First-principles data

## XeF2 adsorption complex on an isolated two-dimensional MoS2 single layer, molecular adsorption, coverage 0.72 nm⁻²
HSE06-D3//r²SCAN+rVV10 results
remark: not checked against measurements
adsorption energy (negative if bound): -0.36 eV

## HfF4 on a Si(100)-(2×1) slab whose dimers each hold one OH and one H, with all OH on the same side of the row, molecular adsorption, coverage 0.85 nm⁻²
RPBE-D3//r²SCAN+rVV10 results
remark: not checked against measurements
adsorption energy (negative if bound): -1.01 eV

## SiH3Cl adsorbate on Mo3Si(110), Si-terminated
optB88-vdW//rev-vdW-DF2 results
remark: the same calculation in rev-vdW-DF2 missed its lab check
adsorption energy (negative if bound): -1.43 eV
formation energy (against SiH4(g), HCl(g) and H2(g)): -2.22 eV

## HfCl4 adsorbed on a bare amorphous HfO2 slab, molecular adsorption, coverage 0.84 nm⁻²
RPBE-D3//r²SCAN+rVV10 results
remark: not checked against measurements; partly dissociated, with a bond stretched by over 18%; one small patch, and a learned potential made the glass; at best metastable, as a reacted form is lower in r2SCAN+rVV10
adsorption energy (negative if bound): -2.88 eV

## AlH2Br adsorbate on Al3Ti(110), Al-terminated
RPBE//rev-vdW-DF2 results
remark: the same calculation in rev-vdW-DF2 missed its lab check
adsorption energy (negative if bound): -1.46 eV
formation energy (against Al(s), HBr(g) and H2(g)): -1.67 eV

## AlH(CH3)I adsorbate on Al3Ta(110), Al-terminated
optB88-vdW//rev-vdW-DF2 results
remark: the same calculation in rev-vdW-DF2 missed its lab check
adsorption energy (negative if bound): -2.09 eV
formation energy (against Al(s), CH4(g), HI(g) and H2(g)): -2.19 eV

## hexane adsorbed on hydroxylated α-Al2O3(0001), with 15.3 bridging OH per nm², molecular adsorption, coverage 0.73 nm⁻²
ωB97M-V//r²SCAN+rVV10 results
remark: not checked against measurements
adsorption energy (negative if bound): -0.66 eV

## CH3Cl adsorbed on α-cristobalite SiO2(101) with 4.9 single silanols per nm², coverage 0.61 per nm², intact
ωB97M-V//r²SCAN+rVV10 results
remark: the same calculation in r2SCAN+rVV10 missed its lab check
adsorption energy (negative if bound): -0.39 eV